Calculated properties

Q: What does r²SCAN+rVV10 give for one Ir adatom on Ir(111) with substitutional Ti at x = 0.25 in the first atomic layer (remark: the added element's arrangement is assumed)?
A: The adatom–Ti bond length (shortest) at the most stable site is 2.34 Å, the vertical distance above the outermost atom of the clean surface, at the minimum-energy site is 1.75 Å, the Bader partial charge at the energetically preferred site is -0.38 e and the absolute value of the Hirshfeld-projected spin moment on the adatom, most stable site is 0.35 μB.

Q: What does GGA-PBEsol give for an isolated Rh adatom on Ti(0001) (remark: the program warned about an electronic state)?
A: The adatom–Ti bond length (shortest) at the most stable site is 2.37 Å, the vertical distance above the outermost atom of the clean surface, at the minimum-energy site is 1.61 Å and the absolute value of the Hirshfeld-projected spin moment on the adatom, most stable site is 0.00 μB.

Q: What does r²SCAN+rVV10 give for a single Cl adatom on bare TiN(100) (remark: the program warned about an electronic state)?
A: The nearest-neighbour distance to Ti at the saddle point for the most facile hop is 2.70 Å, the zTS − z_top(clean) for the lowest-barrier hop is 2.25 Å, the Bader charge in the transition state (TS) of the easiest hop is -0.74 e and the abs(μ_spin) on the adatom (Hirshfeld, easiest-hop saddle) is 0.00 μB.

Task: estimate the GGA-PBEsol result for a single Cu adatom on Ta(110) covered by one pseudomorphic Ti layer (remark: the added element's arrangement is assumed).
Answer: nearest-neighbour distance to Ti at the saddle point for the most facile hop 2.44 Å, zTS − z_top(clean) for the lowest-barrier hop 1.89 Å, Bader charge in the transition state (TS) of the easiest hop -0.72 e and abs(μ_spin) on the adatom (Hirshfeld, easiest-hop saddle) 0.05 μB